Simulation summary

Calculations on Al-site Cd in pseudobrookite-type Al2O5Ti (1 in 12) with DFT-r2SCAN yield a net spin moment of the cell of 1 μB and a largest spin moment on one atom of 0.204 μB.